Simulation summary

[PET-OMat-S (machine-learned potential)] CdAgZn2 [Fm-3m]: ΔH_mix relative to AgZn (Pm-3m) and CdZn (Pm-3m) = -0.650 meV per atom